{"formula": "Hf₂SnSiO₈", "sg": "Cmm2", "xc": "MACE-MPA-0 (machine-learned potential)", "remark": "without LO-TO splitting", "highest optical phonon frequency at Γ [cm^-1]": 791}
{"formula": "Cu₇Si₂", "sg": "P-3m1", "case": "P = 3 GPa", "xc": "PBEsol", "optical reflectivity at a wavelength of 589 nm [%]": 47.87, "n(589 nm)": 2.431, "optical extinction coefficient at a wavelength of 589 nm": 2.623, "n(193 nm)": 1.521, "optical extinction coefficient at a wavelength of 193 nm": 2.057}
{"formula": "C₁₄H₆Mn₂O₆", "sg": "P-1", "case": "P = 1.5 GPa", "xc": "DD-r2SCANH", "theoretical bandgap [eV]": 5.42}
{"formula": "La₂SnBr₂", "sg": "R-3m", "case": "(0001) biaxial strain, ε = -2%", "xc": "r2SCAN", "theoretical minimum vertical band gap [eV]": 0.497}
{"formula": "MnFeCo₂Ni₄", "sg": "Pmm2", "case": "(001) biaxial strain, ε = -4.5%", "xc": "LDA", "theoretical bandgap [eV]": 0.00}
{"formula": "PuPt", "sg": "R-3m", "xc": "r2SCAN", "remark": "not the ground state", "volume per atom [Å³/atom]": 19.3}
{"formula": "Fe₅CoPt₆", "sg": "Immm", "xc": "PBEsol", "ΔEf [eV atom⁻¹]": -0.19}
{"formula": "HfTaSnSe₆", "sg": "Cm", "xc": "rev-vdW-DF2", "theoretical bandgap [eV]": 0.00}
{"formula": "TaNbCN", "sg": "P2₁/m", "xc": "RPA@r2SCAN", "energy relative to the ordered C2/m structure [meV per atom]": -4.638}
{"formula": "InScGe₂O₇", "sg": "C2", "case": "C2-type order, 33% pairs of dissimilar atoms", "xc": "HSE06", "remark": "doubtful: this method may have relaxed the cell to another structure than the given one", "energy per atom referenced to the C2-ordered phase with 100% unlike pairs [meV per atom]": 1.399}
{"formula": "LaYAl₂O₆", "sg": "Pmma", "case": "Pmma-type order, 67% pairs of dissimilar atoms", "xc": "TPSS", "remark": "doubtful", "directionally averaged hole effective mass (harmonic mean) [mₑ]": 1.417}
{"formula": "TaV₂MoO₆", "sg": "R3", "case": "(0001)-plane biaxial strain: +1.6%, cell clamped out of plane", "xc": "r2SCAN", "electronic density of states near the Fermi level (within about 0.2 eV) [states/eV per atom]": 0.278, "spin polarization near the Fermi level [%]": -64.03, "largest on-site spin moment [μ_B]": 1.877, "E_strained − E_unstrained [meV per atom]": 6.694, "average in-plane stress (σxx + σyy)/2 (tensile > 0) [GPa]": 6.976}
{"formula": "NaInHfF₆", "sg": "P312", "xc": "r2SCAN", "conduction-band effective mass [mₑ]": 0.73}
{"formula": "SbGaNAs", "sg": "Pmm2", "xc": "SCAN+rVV10", "remark": "doubtful: it includes the strain energy of another functional's geometry", "ΔEf [eV atom⁻¹]": 0.24}
{"formula": "D022 NbAl₃", "sg": "I4/mmm", "xc": "HSE06", "ΔEf [eV atom⁻¹]": -0.53}
{"formula": "B20 CoGe", "sg": "P2₁3", "case": "(111) biaxial strain, ε = +1.5%", "xc": "r2SCAN", "E_strained − E_unstrained [meV per atom]": 5.246, "average in-plane stress (σxx + σyy)/2 (tensile > 0) [GPa]": 4.718}
{"formula": "Ti2Zr2CN3", "sg": "R-3m", "xc": "PBEsol", "ΔEf [eV atom⁻¹]": -1.65}
{"formula": "Li₂TaBiO₆", "sg": "R3", "case": "strained +3% in shear between [0001] and [11-20]", "xc": "HSE06+BSE", "median of the optical transition energies [eV]": 6.101}
{"formula": "Mg₂NiO₃", "sg": "Immm", "xc": "r2SCAN", "volume per atom [Å³/atom]": 9.1}
{"formula": "Zn₄O₃S", "sg": "I-42m", "case": "uniaxial strain ∥ [110]: +0.8%", "xc": "B3LYP", "theoretical minimum vertical band gap [eV]": 2.631}
{"formula": "YLuTi₂O₆", "sg": "P-3m1", "xc": "PBEsol", "volume per atom [Å³/atom]": 12.3}
{"formula": "IrCoZnGa", "sg": "F-43m", "xc": "PET-OMat-S (machine-learned potential)", "bulk modulus B [GPa]": 186}
{"formula": "FeTi₂Si₂", "sg": "P4/mbm", "case": "(100) biaxial strain, ε = +0.5%", "xc": "BEEF-vdW", "net spin moment [μB/atom]": 0.19}
{"formula": "CoPtNi₂Si₅", "sg": "Imm2", "xc": "TM", "electronic density of states near the Fermi level (within about 0.2 eV) [states/eV per atom]": 0.393}